Computed values

Compound; Space group; Case; Method; Calculated band gap [eV]; measured
CuNiZn2Ge; P2/m, #10; -; HSEsol; 0.0; -
Ga5BN6; P-62m, #189; -; DD-r²SCANH; 3.5; -
Sn2Zr3Se8; C2/m, #12; (110)-oriented surface, 13.3 Å thick; DFT-HSE06; 1.3; -
Mg3WO6; P21/c; (001) surface, 11.3 Å film; DFT-HSE06; 4.6; -
NaHS; R3m; (11-20) surface, 6.6 Å film; DFT-r2SCAN; 3.7; -
MgZnS2; Pmc21; (010) surface, 6.8 Å film; DFT-HSE06; 4.0; -
SrZn2InGa; I4mm, #107; -; DFT-HSE06; 0.0; -
ZnSe; R3m; (11-20) surface, 8.0 Å film; DFT-HSE06; 3.2; ZnSe (F-43m): band gap = 2.7 eV (p-type)